DFT results

Calculations on CoIrBeB₂ [P4/nmm, no. 129] with LDA yield an absorption length at 30.4 nm (TDDFT) of 20.8 nm, an absorption length at 58.4 nm (TDDFT) of 5.8 nm, a TD-DFT reflectivity R at λ = 30.4 nm of 1.65 % and a TD-DFT reflectivity R at λ = 58.4 nm of 33.0 %. With LDA, we obtain for Cs₂SCl₆ [Fm3̄m, no. 225] an absorption length at 30.4 nm (TDDFT) of 157.8 nm, an absorption length at 58.4 nm (TDDFT) of 9.5 nm, a TD-DFT reflectivity R at λ = 30.4 nm of 0.42 %, a TD-DFT reflectivity R at λ = 58.4 nm of 14.0 % and a ratio of the absorption depth at 30.4 nm to that at 58.4 nm of 16.6. With LDA, we obtain for Cs2LiAlCl6 [Fm-3m] an absorption length at 30.4 nm (TDDFT) of 170.2 nm, an absorption length at 58.4 nm (TDDFT) of 9.5 nm, a TD-DFT reflectivity R at λ = 30.4 nm of 0.43 %, a TD-DFT reflectivity R at λ = 58.4 nm of 14.8 % and a ratio of the absorption depth at 30.4 nm to that at 58.4 nm of 18.0. With LDA, we obtain for KHCl₂ [I4/mcm, no. 140] an absorption length at 30.4 nm (TDDFT) of 90.4 nm, an absorption length at 58.4 nm (TDDFT) of 12.4 nm, a TD-DFT reflectivity R at λ = 30.4 nm of 0.48 %, a TD-DFT reflectivity R at λ = 58.4 nm of 4.7 % and a ratio of the absorption depth at 30.4 nm to that at 58.4 nm of 7.3. Calculations on Ba2NpS6 [I-4m2] with LDA yield an absorption length at 30.4 nm (TDDFT) of 53.1 nm, an absorption length at 58.4 nm (TDDFT) of 9.2 nm, a TD-DFT reflectivity R at λ = 30.4 nm of 0.57 %, a TD-DFT reflectivity R at λ = 58.4 nm of 12.5 % and a ratio of the absorption depth at 30.4 nm to that at 58.4 nm of 5.8. With LDA, we obtain for Li₄Ba₂AlP [Pmm2, no. 25] an absorption length at 30.4 nm (TDDFT) of 117.4 nm, an absorption length at 58.4 nm (TDDFT) of 18.6 nm, a TD-DFT reflectivity R at λ = 30.4 nm of 0.16 %, a TD-DFT reflectivity R at λ = 58.4 nm of 1.9 % and a ratio of the absorption depth at 30.4 nm to that at 58.4 nm of 6.3. With LDA, we obtain for BaBeCl₄ [I4₁/a, no. 88] an absorption length at 30.4 nm (TDDFT) of 135.0 nm, an absorption length at 58.4 nm (TDDFT) of 8.2 nm, a TD-DFT reflectivity R at λ = 30.4 nm of 0.46 %, a TD-DFT reflectivity R at λ = 58.4 nm of 12.7 % and a ratio of the absorption depth at 30.4 nm to that at 58.4 nm of 16.4. Calculations on Tc₃B₄C [P6₃/mmc, no. 194] with LDA yield an absorption length at 30.4 nm (TDDFT) of 20.8 nm, an absorption length at 58.4 nm (TDDFT) of 5.3 nm, a TD-DFT reflectivity R at λ = 30.4 nm of 0.57 % and a TD-DFT reflectivity R at λ = 58.4 nm of 38.0 %. Calculations on TaMoB2 [Amm2] with LDA yield an absorption length at 30.4 nm (TDDFT) of 8.9 nm, an absorption length at 58.4 nm (TDDFT) of 6.4 nm, a TD-DFT reflectivity R at λ = 30.4 nm of 1.96 % and a TD-DFT reflectivity R at λ = 58.4 nm of 39.3 %. With LDA, we obtain for AtCl₄ [I4₁/amd, no. 141] an absorption length at 30.4 nm (TDDFT) of 159.4 nm, an absorption length at 58.4 nm (TDDFT) of 12.3 nm, a TD-DFT reflectivity R at λ = 30.4 nm of 0.31 %, a TD-DFT reflectivity R at λ = 58.4 nm of 7.1 % and a ratio of the absorption depth at 30.4 nm to that at 58.4 nm of 13.0. Calculations on LiPCl6 [R-3] with LDA yield an absorption length at 30.4 nm (TDDFT) of 304.3 nm, an absorption length at 58.4 nm (TDDFT) of 9.9 nm, a TD-DFT reflectivity R at λ = 30.4 nm of 0.43 %, a TD-DFT reflectivity R at λ = 58.4 nm of 12.3 % and a ratio of the absorption depth at 30.4 nm to that at 58.4 nm of 30.8. With LDA, we obtain for CaMg2Cl6 [P-31m] an absorption length at 30.4 nm (TDDFT) of 74.2 nm, an absorption length at 58.4 nm (TDDFT) of 14.2 nm, a TD-DFT reflectivity R at λ = 30.4 nm of 0.40 %, a TD-DFT reflectivity R at λ = 58.4 nm of 6.6 % and a ratio of the absorption depth at 30.4 nm to that at 58.4 nm of 5.2. Calculations on TaBeB [P6̄m2, no. 187] with LDA yield an absorption length at 30.4 nm (TDDFT) of 9.0 nm, an absorption length at 58.4 nm (TDDFT) of 8.8 nm, a TD-DFT reflectivity R at λ = 30.4 nm of 1.88 % and a TD-DFT reflectivity R at λ = 58.4 nm of 39.8 %. Calculations on double perovskite Cs₂NaLaCl₆ with LDA yield an absorption length at 30.4 nm (TDDFT) of 107.9 nm, an absorption length at 58.4 nm (TDDFT) of 13.2 nm, a TD-DFT reflectivity R at λ = 30.4 nm of 0.33 %, a TD-DFT reflectivity R at λ = 58.4 nm of 5.3 % and a ratio of the absorption depth at 30.4 nm to that at 58.4 nm of 8.2. With LDA, we obtain for NpIr2 [Fd-3m] an absorption length at 30.4 nm (TDDFT) of 15.0 nm, an absorption length at 58.4 nm (TDDFT) of 4.9 nm, a TD-DFT reflectivity R at λ = 30.4 nm of 2.61 % and a TD-DFT reflectivity R at λ = 58.4 nm of 19.3 %. Calculations on LuB2C [R-3m] with LDA yield an absorption length at 30.4 nm (TDDFT) of 9.4 nm, an absorption length at 58.4 nm (TDDFT) of 11.0 nm, a TD-DFT reflectivity R at λ = 30.4 nm of 3.56 % and a TD-DFT reflectivity R at λ = 58.4 nm of 13.0 %. Calculations on Os₂Rh [P6₃/mmc, no. 194] with LDA yield an absorption length at 30.4 nm (TDDFT) of 17.1 nm, an absorption length at 58.4 nm (TDDFT) of 3.6 nm, a TD-DFT reflectivity R at λ = 30.4 nm of 1.59 % and a TD-DFT reflectivity R at λ = 58.4 nm of 35.5 %. With LDA, we obtain for Re₃BeAlSi₄ [Cm, no. 8] an absorption length at 30.4 nm (TDDFT) of 70.2 nm, an absorption length at 58.4 nm (TDDFT) of 11.4 nm, a TD-DFT reflectivity R at λ = 30.4 nm of 0.34 % and a TD-DFT reflectivity R at λ = 58.4 nm of 42.9 %. Calculations on Ra2NiCl6 [Fm-3m] with LDA yield an absorption length at 30.4 nm (TDDFT) of 88.7 nm, an absorption length at 58.4 nm (TDDFT) of 7.1 nm, a TD-DFT reflectivity R at λ = 30.4 nm of 0.43 %, a TD-DFT reflectivity R at λ = 58.4 nm of 21.2 % and a ratio of the absorption depth at 30.4 nm to that at 58.4 nm of 12.4. With LDA, we obtain for ThIr₂Si₂ [P4/nmm, no. 129] an absorption length at 30.4 nm (TDDFT) of 22.6 nm, an absorption length at 58.4 nm (TDDFT) of 9.6 nm, a TD-DFT reflectivity R at λ = 30.4 nm of 1.36 % and a TD-DFT reflectivity R at λ = 58.4 nm of 11.4 %. Calculations on Ta₂TcRu [Fm3̄m, no. 225] with LDA yield an absorption length at 30.4 nm (TDDFT) of 6.7 nm, an absorption length at 58.4 nm (TDDFT) of 6.3 nm, a TD-DFT reflectivity R at λ = 30.4 nm of 3.05 % and a TD-DFT reflectivity R at λ = 58.4 nm of 31.5 %. Calculations on LiBaCl3 [Pm-3m] with r2SCAN yield an absorption length at 30.4 nm (TDDFT) of 100.7 nm, an absorption length at 58.4 nm (TDDFT) of 6.4 nm, a TD-DFT reflectivity R at λ = 30.4 nm of 0.56 %, a TD-DFT reflectivity R at λ = 58.4 nm of 19.8 % and a ratio of the absorption depth at 30.4 nm to that at 58.4 nm of 15.8. With LDA, we obtain for Ba₄BiS₅ [I4/m, no. 87] an absorption length at 30.4 nm (TDDFT) of 72.9 nm, an absorption length at 58.4 nm (TDDFT) of 8.8 nm, a TD-DFT reflectivity R at λ = 30.4 nm of 0.36 %, a TD-DFT reflectivity R at λ = 58.4 nm of 8.9 % and a ratio of the absorption depth at 30.4 nm to that at 58.4 nm of 8.3. With LDA, we obtain for KHf₄CN₄ [R3̄m, no. 166] an absorption length at 30.4 nm (TDDFT) of 9.0 nm, an absorption length at 58.4 nm (TDDFT) of 9.4 nm, a TD-DFT reflectivity R at λ = 30.4 nm of 1.9 % and a TD-DFT reflectivity R at λ = 58.4 nm of 10.7 %. Calculations on K₂LiCaAu [P4/nmm, no. 129] with r2SCAN yield an absorption length at 30.4 nm (TDDFT) of 33.7 nm, an absorption length at 58.4 nm (TDDFT) of 33.9 nm, a TD-DFT reflectivity R at λ = 30.4 nm of 0.40 % and a TD-DFT reflectivity R at λ = 58.4 nm of 0.60 %. With LDA, we obtain for Ga₂Hf₅N₃ [R3̄m, no. 166] an absorption length at 30.4 nm (TDDFT) of 7.3 nm, an absorption length at 58.4 nm (TDDFT) of 12.4 nm, a TD-DFT reflectivity R at λ = 30.4 nm of 2.93 % and a TD-DFT reflectivity R at λ = 58.4 nm of 9.9 %. Calculations on Cs₂CrF₆ [I4/mmm, no. 139] with LDA yield an absorption length at 30.4 nm (TDDFT) of 31.7 nm, an absorption length at 58.4 nm (TDDFT) of 11.4 nm, a TD-DFT reflectivity R at λ = 30.4 nm of 0.39 %, a TD-DFT reflectivity R at λ = 58.4 nm of 4.6 % and a ratio of the absorption depth at 30.4 nm to that at 58.4 nm of 2.8. With LDA, we obtain for EuS₂ [I4/mcm, no. 140] an absorption length at 30.4 nm (TDDFT) of 37.0 nm, an absorption length at 58.4 nm (TDDFT) of 15.1 nm, a TD-DFT reflectivity R at λ = 30.4 nm of 0.75 %, a TD-DFT reflectivity R at λ = 58.4 nm of 4.5 % and a ratio of the absorption depth at 30.4 nm to that at 58.4 nm of 2.4. Calculations on Ti₂Rh₆B [Fm3̄m, no. 225] with LDA yield an absorption length at 30.4 nm (TDDFT) of 8.3 nm, an absorption length at 58.4 nm (TDDFT) of 5.3 nm, a TD-DFT reflectivity R at λ = 30.4 nm of 2.39 % and a TD-DFT reflectivity R at λ = 58.4 nm of 22.6 %. Calculations on WMoC2 [P-6m2] with r2SCAN yield an absorption length at 30.4 nm (TDDFT) of 13.3 nm, an absorption length at 58.4 nm (TDDFT) of 5.0 nm, a TD-DFT reflectivity R at λ = 30.4 nm of 0.86 % and a TD-DFT reflectivity R at λ = 58.4 nm of 35.0 %. Calculations on LiBaP [P4/nmm, no. 129] with LDA yield an absorption length at 30.4 nm (TDDFT) of 101.6 nm, an absorption length at 58.4 nm (TDDFT) of 12.5 nm, a TD-DFT reflectivity R at λ = 30.4 nm of 0.31 %, a TD-DFT reflectivity R at λ = 58.4 nm of 5.6 % and a ratio of the absorption depth at 30.4 nm to that at 58.4 nm of 8.1. Calculations on Os₆RhIr [P6̄m2, no. 187] with r2SCAN yield an absorption length at 30.4 nm (TDDFT) of 18.1 nm, an absorption length at 58.4 nm (TDDFT) of 3.4 nm, a TD-DFT reflectivity R at λ = 30.4 nm of 1.77 % and a TD-DFT reflectivity R at λ = 58.4 nm of 38.6 %.